Calculated properties

Task: estimate the r2SCAN result for trigonal Ta3Mn8In (P3m1).
Answer: net magnetic moment μ 0.00 μB/atom

Q: What does r²SCAN+rVV10 give for rhombohedral CrPHS (R3m)?
A: The n(Cr 3d) per atom summed over filled states is 5.3, the band center ε_3d − E_VBM of occupied Cr states is -2.37 eV, the n(P 3p) per atom summed over filled states is 3.4, the band center ε_3p − E_VBM of occupied P states is -4.22 eV, the n(H 1s) per atom summed over filled states is 0.9 and the band center ε_1s − E_VBM of occupied H states is -6.60 eV.

Task: estimate the r2SCAN result for tetragonal SrCoAl6 (P4/mmm).
Answer: absolute value of eQV_zz/h at the cobalt nucleus 6.12 MHz and highest ν_NQR(Co) 1.31 MHz

Q: What does r2SCAN give for orthorhombic La2GdSbO7 (Imma)?
A: The mean Bader charge on lanthanum atoms is 2.17 e, the mean Bader charge on gadolinium atoms is 2.16 e, the mean Bader charge on antimony atoms is 3.05 e and the mean Bader charge on oxygen atoms is -1.37 e.

Q: What does r2SCAN give for tetragonal FeIr3Ga2 (P4/mmm)?
A: The normalized volume derivative of the magnetic moment, (V/M)(dM/dV) is 0.37 and the bulk modulus of elasticity is 251 GPa.

Q: What does r²SCAN+rVV10 give for triclinic C17H17BrN2 (P-1)?
A: The electron density-of-states effective mass is 5.4 m_e, the 300 K effective density of conduction-band states N_C is 3.2e+20 per cm³, the gap to the next-higher conduction band is 0.00 eV, the effective mass (holes) is 15 m_e, the m*_DOS,h is 8.2 m_e and the effective density of states in the valence band at room temperature is 5.9e+20 per cm³.

Task: estimate the r2SCAN result for triclinic Ag5In4 (P-1).
Answer: volume-normalised absorption cross-section of a small spherical particle in water over 400–700 nm 11 μm²/μm³ and volume-normalised absorption cross-section of a small spherical particle in water over 700–1350 nm 1.9 μm²/μm³

Task: estimate the r2SCAN result for tetragonal BaSr2In2 (P4/mbm).
Answer: worst-axis ρ_0λ 39.3 ×10⁻¹⁶ Ω m²

Q: What does r2SCAN give for orthorhombic Mg5Au2Sn2 (Cmce)?
A: The mean Bader charge on magnesium atoms is 1.55 e, the mean Bader charge on gold atoms is -2.23 e and the mean Bader charge on tin atoms is -1.64 e.

Task: estimate the r2SCAN result for triclinic BaIrGa3 (P-1).
Answer: density of states at the Fermi energy including spin-orbit interaction 0.20 per eV per atom

Q: What does r²SCAN+rVV10 shifted to the HSE06 gap give for hexagonal Na3Sr3Bi2Sb (P-62m)?
A: The static refractive index n(0) is 3.04, the ε_∞ is 9.22, the RI at 589 nm is 4.02, the zero-frequency electronic birefringence Δn(0) is 0.013, the birefringence at a wavelength of 589 nm is 0.516 and the direct absorption onset at α = 1 μm⁻¹ is 1.29 eV.

Task: estimate the r2SCAN result for orthorhombic Fe3NiIr2 (Cmmm).
Answer: mean Bader charge on iron atoms 0.65 e, mean Bader charge on nickel atoms -0.17 e and mean Bader charge on iridium atoms -0.89 e